First-principles data

| Formula | System | Functional | Remark | Result |
|---|---|---|---|---|
| orthorhombic KAlO2 | +1.6% biaxial strain in the (001) plane | DFT-LDA | doubtful | orientationally averaged effective hole mass (harmonic average) 3.616 m₀ |
| monoclinic Cu2GeS3 | -2% biaxial strain in the (100) plane | r²SCAN | - | orientationally averaged effective hole mass (harmonic average) 0.354 m₀; average in-plane normal stress (+ tensile, − compressive) -3.482 GPa |